famatinite Cu3SbS4 (#121), Si at the Sb position, 1 in 4 by DFT (PBEsol) => energy of substitution -1.7 eV